Simulation summary

We ran r2SCAN+rVV10 on a single In adatom on bare monoclinic ZrO2(-111) and found that its shortest distance to an O atom at the most stable adsorption site is 2.32 Å, its height above the topmost atom of the clean surface at the most stable adsorption site is 1.18 Å, its Bader charge at the most stable site is 0.30 e and its adatom local spin magnetic moment, magnitude, by Hirshfeld analysis at the energetically most favorable site is 0.38 μ_B.

We ran r2SCAN+rVV10 on a single Pt adatom on bare MgO(100) and found that its shortest distance to an O atom at the most stable adsorption site is 1.95 Å, its height above the topmost atom of the clean surface at the most stable adsorption site is 1.91 Å, its Bader charge at the most stable site is -0.40 e and its adatom local spin magnetic moment, magnitude, by Hirshfeld analysis at the energetically most favorable site is 0.00 μ_B.

We ran r2SCAN+rVV10 on a single Ga adatom on TiN(111), with a full layer of O in the places of the next N (remark: an idealized termination) and found that its closest O separation at the diffusion saddle point (lowest-barrier hop) is 2.14 Å, its perpendicular height at the transition state for the most favourable hop, referenced to the clean surface's highest atom is 1.77 Å, its Bader charge at the transition state for the most favourable hop is 0.80 e and its unsigned Hirshfeld spin moment of the adatom in the transition state for the easiest hop is 0.00 μ_B.